First-principles data

Crystal; Space group; Method; Remark; Energy of formation [eV/atom]
ordered Cs0.75Rb0.25Br2; No. 8; GGA-PBEsol; -; -1.4
Mg3PtAu2; No. 123; r2SCAN+SOC; -; -0.7
As2Sb2SeSTe4; P2/m; r2SCAN+D4; doubtful: it includes the strain energy of another functional's geometry; -0.1
Cd7Sn; No. 225; r2SCAN+SOC; -; 0.1